Simulation summary

Within r²SCAN+rVV10, the F-modified GaN(0001) surface (3 F per 4 top Ga) after exchanging 1.0 N per nm² for 3 F each (surface area of 1.05 nm² per cell) (remark: a rebuilt layer, which a real surface needn't reach; the polar slab has an unscreened field) is found to have a mean Bader charge before modification of surface Ga bonded to 1 F of the added atoms of 1.77 e, an avg. Bader partial charge, surface Ga carrying 1 added F, after modification of 1.83 e, a ⟨d⟩ before modification (intact back bonds to F and N, surface Ga receiving 1 added F) of 1.939 Å and a mean bond length of the unbroken Ga–F and Ga–N backbonds after surface modification (surface Ga bound to 1 of the added F atoms) of 2.001 Å.

hydroxylated α-Al2O3(1-102), with 4.1 terminal OH and 4.1 bridging OH per nm², after adsorbing 4.9 HCl per nm² (1.22 nm² cell) was studied in r²SCAN+rVV10 (remark: the starting surface has a lower form), where its mean Bader charge before modification of surface O bonded to 1 H of the added atoms equals -1.60 e, its avg. Bader partial charge, surface O carrying 1 added H, after modification equals -1.47 e, its initial mean bond distance to back-bonded Al neighbours, intact bonds, for surface O that takes up 1 added H equals 1.853 Å and its final mean length of surviving O–Al back bonds at surface O coordinated by 1 added H equals 1.953 Å.

Within r²SCAN+rVV10, initially bare 4H-SiC(11-20) after adsorption of 1.9 Br per nm² (surface area of 1.07 nm² per cell) is found to have a mean Bader charge before modification of surface C bonded to 1 Br of the added atoms of -2.78 e, an avg. Bader partial charge, surface C carrying 1 added Br, after modification of -2.03 e, an initial mean bond distance to back-bonded Si neighbours, intact bonds, for surface C that takes up 1 added Br of 1.799 Å and a final mean length of surviving C–Si back bonds at surface C coordinated by 1 added Br of 1.892 Å.

the surface obtained by adsorbing 3.1 HF per nm² on the bare (001) face of anatase TiO2 (surface area of 1.28 nm² per cell) was studied in r²SCAN+rVV10 (remark: a rebuilt layer, which a real surface needn't reach; the starting surface has a lower form), where its mean Bader charge before modification of surface O bonded to 1 H of the added atoms equals -1.10 e, its avg. Bader partial charge, surface O carrying 1 added H, after modification equals -1.15 e, its initial mean bond distance to back-bonded Ti neighbours, intact bonds, for surface O that takes up 1 added H equals 1.742 Å and its final mean length of surviving O–Ti back bonds at surface O coordinated by 1 added H equals 1.769 Å.

Within r²SCAN+rVV10, Ir(111) carrying 0.25 ML fcc-site O in a (2×2) overlayer, with 15.7 F atoms per nm² adsorbed (surface area of 1.02 nm² per cell) (remark: a rebuilt layer, which a real surface needn't reach) is found to have a ⟨q_Bader⟩ before modification, lifted surface Ir bonded to 5 added F of 0.09 e and a mean Bader charge after the modification, lifted surface Ir bonded to 5 F of the added atoms of 2.41 e.

Within r²SCAN+rVV10, initially bare Ag(100), after adsorbing 12.0 O per nm² (1.33 nm² cell) (remark: a rebuilt layer, which a real surface needn't reach) is found to have a ⟨q_Bader⟩ before modification, lifted surface Ag bonded to 2 added O of -0.02 e, a mean Bader charge after the modification, lifted surface Ag bonded to 2 O of the added atoms of 0.52 e, an average length of the intact Ag–Ag back bonds before surface modification, for a lifted surface Ag that binds 2 added O of 2.874 Å and a post-modification mean bond distance of intact back bonds to Ag for lifted surface Ag coordinated by 2 added O of 2.899 Å.

initially bare ZrN(100), after replacing 4.8 N per nm² by O (0.84 nm² cell) was studied in r²SCAN+rVV10, where its mean Bader charge before modification of surface Zr bonded to 2 O of the added atoms equals 1.99 e, its avg. Bader partial charge, surface Zr carrying 2 added O, after modification equals 1.82 e, its initial mean bond distance to back-bonded N neighbours, intact bonds, for surface Zr that takes up 2 added O equals 2.251 Å and its final mean length of surviving Zr–N back bonds at surface Zr coordinated by 2 added O equals 2.208 Å.

the initially bare rutile GeO2(110) surface at HF coverage of 0.9 nm⁻² (surface area of 1.07 nm² per cell) was studied in r²SCAN+rVV10 (remark: sensitive to the slab's thickness), where its mean Bader charge before modification of surface Ge bonded to 1 F of the added atoms equals 2.52 e, its avg. Bader partial charge, surface Ge carrying 1 added F, after modification equals 2.62 e, its initial mean bond distance to back-bonded O neighbours, intact bonds, for surface Ge that takes up 1 added F equals 1.852 Å and its final mean length of surviving Ge–O back bonds at surface Ge coordinated by 1 added F equals 1.912 Å.

Within r²SCAN+rVV10, a rearranged form of bare C54-TiSi2(001), after adsorbing 0.6 I per nm² (1.57 nm² cell) is found to have a mean Bader charge before modification of surface Ti bonded to 1 I of the added atoms of 1.18 e, an avg. Bader partial charge, surface Ti carrying 1 added I, after modification of 1.23 e, a bond distance before modification, averaged over the intact back bonds to the Si and Ti neighbors of surface Ti that goes on to bind 1 added I of 2.660 Å and a mean back-bond length after the modification step for surface titanium bearing 1 added I (intact bonds to silicon and titanium only) of 2.723 Å.

Within r²SCAN+rVV10, I/InP(110) with 12.2 I atoms nm⁻² adsorbed on the originally clean surface (surface area of 1.47 nm² per cell) (remark: a lower structure may exist; a rebuilt layer, which a real surface needn't reach) is found to have a mean Bader charge before modification of surface In bonded to 1 I of the added atoms of 0.93 e, an avg. Bader partial charge, surface In carrying 1 added I, after modification of 0.99 e, an initial mean bond distance to back-bonded P neighbours, intact bonds, for surface In that takes up 1 added I of 2.563 Å and a final mean length of surviving In–P back bonds at surface In coordinated by 1 added I of 2.585 Å.

HCl-covered tetragonal SrTiO3(001), SrO-terminated, at 14.9 HCl per nm², starting from the bare surface (surface area of 1.21 nm² per cell) was studied in r²SCAN+rVV10 (remark: a lower structure may exist; a rebuilt layer, which a real surface needn't reach), where its ⟨q_Bader⟩ before modification, lifted surface Sr bonded to 6 added Cl equals 1.61 e, its mean Bader charge after the modification, lifted surface Sr bonded to 6 Cl of the added atoms equals 1.64 e, its average length of the intact Sr–O back bonds before surface modification (lifted surface Sr bonded to 6 added Cl) equals 2.759 Å and its mean intact Sr–O back-bond length after modification for a raised surface Sr atom bound to 6 added Cl equals 2.703 Å.

Within r²SCAN+rVV10, the otherwise clean (10-10) surface of β-Si3N4 at an adsorbed HBr coverage of 0.8 nm⁻² (surface area of 1.32 nm² per cell) (remark: a rebuilt layer, which a real surface needn't reach) is found to have a mean Bader charge before modification of surface N bonded to 1 H of the added atoms of -2.28 e, an avg. Bader partial charge, surface N carrying 1 added H, after modification of -2.03 e, an initial mean bond distance to back-bonded Si neighbours, intact bonds, for surface N that takes up 1 added H of 1.614 Å and a final mean length of surviving N–Si back bonds at surface N coordinated by 1 added H of 1.695 Å.